Cd_Al (next to 3 As and 1 P) in rhombohedral Al2PAs (No. 160) (1 in 14) was studied in DFT-PBE (remark: doubtful: it includes the strain energy of another functional's geometry), where its substitution energy equals 1.84 eV.
Cd_Ga in rhombohedral Sc2InGaO6 (No. 146) (1 in 4) was studied in DFT (r2SCAN) (remark: doubtful: it includes the strain energy of another functional's geometry), where its substitution energy equals 4.05 eV.
Within DFT-PBE, Sn_Al (site 1 of 2) in trigonal InAl2As3 (No. 156) (under -1% of biaxial strain in the (0001) plane ({111} on the underlying cubic axes), 1 in 8) is found to have a substitution energy of 1.61 eV.
Within PET-OMat-S (machine-learned potential), Ga substituting for Si (site 1 of 2) in GeSi5N8 (I-4) (1 in 10) is found to have a substitution energy of 2.69 eV.
Al_Si (site 2 of 6) in rhombohedral SnGeSi3 (No. 160) (1 in 18) was studied in DFT (r2SCAN), where its substitution energy equals 0.20 eV.
Within DFT (r2SCAN), Cd_Al in hexagonal LuAl3 (No. 194) (1 in 18) is found to have a substitution energy of 0.54 eV.
C_N (next to 1 B) in trigonal GaAlB2N4 (No. 156) (1 in 16) was studied in DFT-PBE (remark: doubtful: it includes the strain energy of another functional's geometry), where its substitution energy equals 3.24 eV.
Within DFT-PBEsol, Cu_Au in pyrite-type gold diantimonide (1 in 8) is found to have a substitution energy of 0.39 eV.
Y substituting for Zr in HfZr (P-6m2) (under -3% of biaxial strain in the (0001) plane, 1 in 18) was studied in PET-OMat-S (machine-learned potential), where its substitution energy equals 0.61 eV.
Ni_Fe in hexagonal BaFe2Al9 (No. 191) (1 in 4) was studied in DFT-PBEsol, where its substitution energy equals -0.74 eV.
Within DFT (LDA), S_Se in 2H-tungsten diselenide (1 in 16) (remark: doubtful: it includes the strain energy of another functional's geometry) is found to have a substitution energy of -0.62 eV.
Si_C in hexagonal CrMoCN (No. 187) (1 in 8) was studied in DFT-PBEsol, where its substitution energy equals 2.25 eV.
Cl substituting for N in WC-type NbN (P-6m2) (1 in 18) was studied in rVV10 (remark: doubtful: it includes the strain energy of another functional's geometry), where its substitution energy equals 4.32 eV.
Within PBE+D3(BJ), As_Se in hexagonal TiMoSe2Te2 (No. 187) (under -0.8% of biaxial strain in the (0001) plane (on the ordered crystal's own axes), 1 in 8) is found to have a substitution energy of 1.07 eV.
Au_Co in hexagonal CoNi (No. 187) (1 in 18) was studied in DFT (r2SCAN) (remark: doubtful: it includes the strain energy of another functional's geometry), where its substitution energy equals 1.03 eV.
Within DFT-PBEsol, S_Br in matlockite-type PbFBr (1 in 8) is found to have a substitution energy of 2.52 eV.